[r²SCAN] amorphous InGaZnO₄, O atom (bonded to 2 Ga; to 1 In and 2 Ga without the defect; 3.15 Å from the defect) at an O vacancy (charge +2; the missing O was bonded to 2 Ga and 1 Zn; nearest metals Zn at 1.9 Å, Ga at 2.1 Å, Ga at 2.7 Å, In at 3.6 Å and Ga at 3.8 Å) (remark: not checked against measurements; a learned potential made the glass; includes a lasting rearrangement of the glass; without the cell's charged background, about 0.2 eV higher per unit of positive charge; with the core hole its sign may differ): initial-state O 1s core-level binding energy shift relative to the O average in the defect-free film = -0.11 eV, initial-state O 1s core-level binding energy shift relative to the same atom in the defect-free structure = -0.46 eV